First-principles data

| Formula | Theory | Remark | Activation energy for migration of the S–vacancy pair on Ag sites along [1-10] [eV] | Activation energy for migration of the S–vacancy pair on Ag sites along [33-2] [eV] | Migration activation energy Em of interstitial(cy) S parallel to [1-10] [eV] | Migration activation energy Em of interstitial(cy) S parallel to [33-2] [eV] |
|---|---|---|---|---|---|---|
| S diffusion along the Σ11 (113)[1-10] symmetric tilt grain boundary in fcc Ag | RPBE | the same calculation in r2SCAN missed its lab check | 0.49 | 0.64 | 0.61 | 0.75 |